Calculated properties

| formula | space group | method | result |
|---|---|---|---|
| orthorhombic Ti$_{3}$ZnN | Cmcm | r2SCAN meta-GGA | N_3d(E$_{F}$) of Ti in states/(eV·Ti atom) 0.95; N_3d(E$_{F}$) of Zn in states/(eV·Zn atom) 0.031; N_2p(E$_{F}$) of N in states/(eV·N atom) 0.032 |
| tetragonal LaNb$_{4}$O$_{6}$ | P4/mmm | r2SCAN meta-GGA | N_5d(E$_{F}$) of La in states/(eV·La atom) 0.16; N_4f(E$_{F}$) of La in states/(eV·La atom) 0.27; N_4d(E$_{F}$) of Nb in states/(eV·Nb atom) 0.79; N_2p(E$_{F}$) of O in states/(eV·O atom) 0.087 |
| tetragonal Hf$_{5}$Te$_{4}$ | I4/m | r2SCAN meta-GGA | N_5d(E$_{F}$) of Hf in states/(eV·Hf atom) 0.89; N_5s(E$_{F}$) of Te in states/(eV·Te atom) 0.008; N_5p(E$_{F}$) of Te in states/(eV·Te atom) 0.12 |
| monoclinic Sr$_{2}$Ni$_{3}$Zn$_{2}$ | C2/m | r2SCAN meta-GGA | N_4d(E$_{F}$) of Sr in states/(eV·Sr atom) 0.32; N_3d(E$_{F}$) of Ni in states/(eV·Ni atom) 0.70; N_3d(E$_{F}$) of Zn in states/(eV·Zn atom) 0.009 |